First-principles data

Formula; Space group; System; Functional; Remark; Result; observed
trigonal Nb2C; #164; (10-10) surface plane, 8.1 Å film; DFT (PBE); -; density of electronic states g(E) within roughly 0.2 eV on either side of the Fermi level 0.881 states/eV per atom; -
tetragonal Sr2MgWO6; -; (100) surface plane, 5.6 Å film; DFT (PBE); -; ionization potential (IP) 4.86 eV; -
Ir2Co3; Immm; (001) surface, 12.9 Å film; DFT (PBE); -; total magnetic moment per atom 1.13 μ_B/atom; -
orthorhombic WVS4; #38; point defect S_W×, under -3% of biaxial strain in the (10-10) plane, 24-atom cell, from the pure elements; PBE+D3(BJ); -; defect formation energy 5.79 eV; -
monoclinic ordered AlP0.5As0.5; #8; point defect P_i×, 36-atom cell; DFT (r2SCAN); -; largest displacement magnitude among host-lattice atoms 0.484 Å; -
CsCl; -; (110) thin film, about 14 Å thick, with I for the outermost Cl; DFT (PBEsol); -; EA 1.73 eV; -
cubic Na3Bi; -; (110) surface plane, 16.1 Å film; DFT (PBE); -; work function φ 3.29 eV; -
AsPS3; P21/c; neutral P-on-S antisite (site 2 of 3), 40-atom cell; PBE+D3(BJ); -; "average outward displacement of the defect's nearest neighbors -0.086 Å; largest displacement magnitude among host-lattice atoms 0.169 Å"; -
tetragonal Y3Au2; #127; (100) surface plane, 8.0 Å film; DFT-LDA; doubtful: it includes the strain energy of another functional's geometry; surface formation energy 1.37 J m⁻²; -
Ta2WCN2; Pm; -; DFT-LDA; -; density of electronic states g(E) within roughly 0.4 eV on either side of the Fermi level 0.112 states/eV per atom; -
rhombohedral Sb; #166; (0001) surface plane, 14.7 Å film; DFT (PBEsol); doubtful: the k-mesh, or the interpolation on it, may be too coarse; work function φ 4.24 eV; Sb (rhombohedral, R-3m): work function = 4.6 eV
orthorhombic GaAl2As3; #44; -; DFT (r2SCAN); -; volume 22.8 Å3/atom; -